Simulation summary

[HISS] ordinary Si-Si bond close to the interface of SiO2 with Si0.75Ge0.25(001) coherently strained to Si, 1.5 Å into the Si0.75Ge0.25 from interface 1, total charge 0, reaction: Si-Si + HF → Si-F + H-Si (remark: one path at one site in one model; not checked against measurements): reaction energy, ΔE = -1.79 eV
[r²SCAN] near-interface Ga dangling bond with three N back-bonds at SiO2 on both polar faces of GaN, 0.7 Å into the GaN from interface 1, the Ga face, (0001), of GaN against SiO2, total charge 0, reaction: Ga-H → bare Ga + H on a nearby anion (remark: one path at one site in one model; not checked against measurements): reaction energy, ΔE = 1.89 eV
[r²SCAN] a regular Si-Ge bond near the interface of SiO2 on Ge(001), 0.2 Å into the amorphous SiO2 from interface 2, total charge +1, reaction: Si-H-Ge → Si-Ge + H on a nearby anion (remark: one path at one site in one model; an end point may not be fully relaxed; the path dips below its end; the products have a lower arrangement; not checked against measurements): reaction energy, ΔE = 0.44 eV
[HSE06] O vacancy near the interface of monoclinic HfO2 with its (001) face on amorphous SiO2, 0.8 Å into the monoclinic HfO2 from interface 2, total charge 0, reaction: among the atoms of the O vacancy + H2, a step that forms Hf-H (remark: one path at one site in one model; the start was held apart, and is no minimum; not checked against measurements): reaction energy, ΔE = -1.67 eV
[r²SCAN] a regular Si-O bond near the interface of amorphous Y2O3 on amorphous SiO2, 0.7 Å into the amorphous SiO2 from interface 1, total charge 0, reaction: among the atoms of Si-O + a free H atom, a step that breaks Y-O, Y-O and Si-O and forms Y-O, Y-O, Y-O and O-H (remark: one path at one site in one model; an end point may not be fully relaxed; may include a change elsewhere in the stack; not checked against measurements): reaction energy, ΔE = -0.50 eV
[LC-ωPBE] a Si dangling bond (backed by two Si and one O) near the interface of HfSiO4 on Si(001), 0.7 Å into the Si from interface 1, the upper (001) face of Si against HfSiO4, total charge 0, reaction: Si• + H2O → Si-OH + H (remark: one path at one site in one model; the start was held apart, and is no minimum; the released atom ends up bonded, not free; the path dips below its start; not checked against measurements): reaction energy, ΔE = -1.23 eV
[HISS] an O vacancy near the interface of amorphous HfO2 on amorphous Al2O3, 0.9 Å into the amorphous Al2O3 from interface 1, total charge +2, reaction: H in the O vacancy + H on a nearby anion → the vacancy + H2 (remark: one path at one site in one model; the vacancy has moved by the end; the reactants have a lower arrangement; not checked against measurements): reaction energy, ΔE = -2.06 eV
[r²SCAN+rVV10] oxygen vacancy (V_O) close to the interface between amorphous Al2O3 and amorphous SiO2, 2.1 Å into the amorphous Al2O3 from interface 1, total charge 0, reaction: the O vacancy + H2 → 2 H on its cations (remark: one path at one site in one model; not checked against measurements): reaction energy, ΔE = -1.76 eV
[HISS] an N vacancy near the interface of Al2O3 on Al0.25Ga0.75N(0001), 6.1 Å into the Al0.25Ga0.75N from interface 2, the N face, (000-1), of Al0.25Ga0.75N against Al2O3, total charge +1, reaction: the N vacancy + H2 → 2 H on its cations (remark: one path at one site in one model; the H2 is bound to the site; the start is hardly a minimum; not checked against measurements): reaction energy, ΔE = -2.02 eV
[HSE06] ordinary Si-Si bond close to the interface of SiO2 with Si0.5Ge0.5(001) coherently strained to Si, 1.6 Å into the Si0.5Ge0.5 from interface 1, total charge 0, reaction: Si-Si + HCl → Si-Cl + H-Si (remark: one path at one site in one model; not checked against measurements): reaction energy, ΔE = 0.53 eV
[r²SCAN+rVV10] a Si dangling bond (backed by two Ge and one O) near the interface of HfO2/SiO2 on Si0.75Ge0.25(001) strained to Si, 0.4 Å into the Si0.75Ge0.25 from interface 4, the lower (001) face of Si0.75Ge0.25 against SiO2, total charge 0, reaction: Si• + HF → Si-F + H (remark: one path at one site in one model; the released atom ends up bonded, not free; an end point may not be fully relaxed; the path dips below its start; not checked against measurements): reaction energy, ΔE = -1.14 eV
[HSE06+D3(BJ)] regular Hf-O bond near the interface of amorphous HfO2 on monolayer MoS2, 2.1 Å into the amorphous HfO2 from interface 1, total charge 0, reaction: Hf-O + HF → Hf-F + H-O (remark: one path at one site in one model; the start was held apart, and is no minimum; not checked against measurements): reaction energy, ΔE = -1.31 eV
[HISS] regular silicon–oxygen bond near the interface of SiO2 on the polar faces of 4H-SiC (model 3), 0.2 Å into the amorphous SiO2 from interface 1, the Si face, (0001), of 4H-SiC against SiO2, total charge 0, reaction: Si-O + H2O → Si-OH + H-O (remark: one path at one site in one model; an end point may not be fully relaxed; not checked against measurements): reaction energy, ΔE = -0.23 eV
[HSE06] oxygen vacancy (V_O) close to the interface between amorphous La2O3 and amorphous HfO2, 5.4 Å into the amorphous HfO2 from interface 1, total charge +1, reaction: H in the O vacancy → the vacancy + H on a nearby anion (remark: one path at one site in one model; not checked against measurements): reaction energy, ΔE = 2.66 eV
[r²SCAN] O monovacancy near the interface of Al2O3-capped, As-terminated GaAs(001), 2.2 Å into the amorphous Al2O3 from interface 1, the upper As-terminated (001) face of GaAs against Al2O3, total charge +1, reaction: H in the O vacancy → the vacancy + H on a nearby anion (remark: one path at one site in one model; not checked against measurements): reaction energy, ΔE = 1.64 eV
[HISS] V_O near the SiO2/Si(001) interface, model 3, 2.0 Å into the amorphous SiO2 from interface 1, total charge +1, reaction: among the atoms of Si-H-Si, a step that breaks Si-H and forms Si-Si and O-H (remark: one path at one site in one model; the products have a lower arrangement; not checked against measurements): reaction energy, ΔE = 1.09 eV